Simulation summary

low-density non-crystalline InGaZnO4 (mass density 5.24 g/cm³), O atom (bonded to 2 Ga and 1 Zn; 3.96 Å from the defect) at interstitial H (charge -1; as a hydroxyl; nearest metals Zn at 2.5 Å, In at 2.5 Å, In at 2.6 Å, Zn at 2.6 Å and In at 3.6 Å) by LAK on r2SCAN geometries (remark: such values missed their lab check; a learned potential made the glass; metals trap two of the electrons, and in HSE06 such forms are almost never as stable as charge +1; includes a lasting rearrangement of the glass) -> quadrupole coupling C_Q of ¹⁷O 5.11 MHz